DFT results

With PBE+D3(BJ), we obtain for I substituting for Se (next to 3 Nb) in ScNbS2Se2 [P3m1] (1 in 8) an a of 3.427 Å, a c-axis lattice parameter of 12.44 Å, a mean distance between the dopant and its 3 nearest neighbours of 2.858 Å and a ΔV/V (per-atom volumes) of 3.820 %.

With DFT-PBEsol, we obtain for a Se atom occupying a P lattice site (site 5 of 5) in TaWMo3P5 [P3m1, trigonal] (with 6.67% selenium) a DOS within ~0.4 eV of EF of 0.412 states/eV per atom.

Calculations on the ordered Mg0.5Cd0.5Se0.75Te0.25(11-20) surface [P3m1, trigonal] (film 6.6 angstroms in thickness) with DFT-PBE yield an avg. NN distance rNN of 2.604 Å, a distance between the top and bottom atomic planes of the slab of 5.014 Å and a shortest interatomic distance of 2.505 Å.

With DFT-PBEsol, we obtain for a Ni atom occupying an Ag lattice site in LiPd4AgAl2 [R-3m, rhombohedral] (1-in-4 replacement) an a of 4.268 Å, a c-axis lattice parameter of 21.03 Å, a mean distance between the dopant and its 14 nearest neighbours of 2.771 Å and a ΔV/V (per-atom volumes) of -1.502 %.

With DFT (LDA), we obtain for the Pb3Sn2Se2Te3(0 1 0) surface [Imm2, orthorhombic] (film 6.3 angstroms in thickness) a conduction band minimum below the vacuum level of 3.48 eV.

Calculations on the rutile CrO2(1 0 0) surface (film 4.4 angstroms in thickness) with DFT-PBEsol yield a DOS within ~0.2 eV of EF of 0.345 states/eV per atom, a spin polarisation in the vicinity of the Fermi level of 100 % and a maximum site-projected spin moment of 1.627 μB.

With DFT-PBE, we obtain for the (11-20) surface of PdAu [R-3m] (8.5 Å film) a vacuum work function of 5.05 eV.

With DFT-r2SCAN, we obtain for an In atom occupying a Sn lattice site in ordered CaSn0.5Ge0.5 [Amm2, orthorhombic] (with 25% indium) a DOS within ~0.4 eV of EF of 0.329 states/eV per atom.

With DFT-PBEsol, we obtain for the (100) surface of Si2CGe [Pmn21] (8.2 Å film) an avg. NN distance rNN of 1.997 Å, a distance between the top and bottom atomic planes of the slab of 8.087 Å and a shortest interatomic distance of 1.787 Å.

With DFT-PBEsol, we obtain for Al6SbP2As3 [P31m, trigonal] a theoretical minimum direct band gap of 1.634 eV.

With DFT-PBE, we obtain for Ti3CN2 [Immm, orthorhombic] a DOS within ~0.4 eV of EF of 0.346 states/eV per atom.

With DFT-PBEsol, we obtain for the InAs(1 1 0) surface (film 4.3 angstroms in thickness) an avg. NN distance rNN of 2.587 Å, a distance between the top and bottom atomic planes of the slab of 2.718 Å and a shortest interatomic distance of 2.587 Å.

Calculations on an In atom occupying an Al lattice site (site 1 of 3) in ordered Ga0.25Al0.75N [Pmc21, orthorhombic] (1-in-12 replacement) with DFT-PBE yield a ΔE_sub of 3.58 eV.

With DFT-PBE, we obtain for B2 NiAl [Pm-3m, cubic] a DOS within ~0.2 eV of EF of 0.415 states/eV per atom and a mean magnitude of the group velocity on the Fermi surface of 6.976 10⁵ m/s.

With PET-OMat-S (machine-learned potential), we obtain for the ZnNiTe2(10-10) surface [P-3m1, trigonal] (film 11.0 angstroms in thickness) a surface energy per unit area of 0.18 J m-2.

With SevenNet-0 (machine-learned potential), we obtain for a neutral Ta vacancy defect in TaSTe [I-4m2, tetragonal] (relative to the pure elements, supercell of 24 atoms) a formation enthalpy of 2.00 eV.

Calculations on the Ca2As(1 0 0) surface [I4/mmm, tetragonal] (film 9.2 angstroms in thickness) with DFT-PBE yield a theoretical energy band gap of 0.00 eV.

With DFT-PBEsol, we obtain for a N atom occupying an O lattice site (5-fold site) in Li7BiO6 [R3, rhombohedral] (1-in-12 replacement) a total spin moment ms of the cell of 1 μB and a maximum site-projected spin moment of 0.616 μB.

Calculations on TlInGeCl3I3 [R3m, rhombohedral] with revPBE (remark: doubtful: the gap is so narrow that the bands may be inverted) yield an electron band mass of 0.24 mₑ.

With PET-OMat-S (machine-learned potential), we obtain for the AuCu3Sn4(0 1 0) surface [C2/m, monoclinic] (film 8.4 angstroms in thickness) a surface energy per unit area of 0.74 J m-2.

Calculations on InAlS3 [R3c, rhombohedral] with SCAN (remark: doubtful: it includes the strain energy of another functional's geometry) yield an E_form of -0.95 eV/atom.

With DFT-PBE, we obtain for ScGe [Cmcm] an E_form of -0.83 eV/atom.

With DFT (LDA), we obtain for the rocksalt RbBr(1 1 0) surface [Fm-3m, cubic] (film 12.4 angstroms in thickness) a conduction band minimum below the vacuum level of 2.13 eV.

With DFT-PBEsol, we obtain for an Al atom occupying a Zn lattice site (next to 12 Zn) in MoZn7 [Fm-3m, cubic] (1-in-28 replacement) a ΔE_sub of 0.06 eV.